formula & system & theory & average in-plane Young's modulus of the sheet [N/m] \\
\hline
BSb & sheet & PET-OMAD-S (machine-learned potential) & 80.21 \\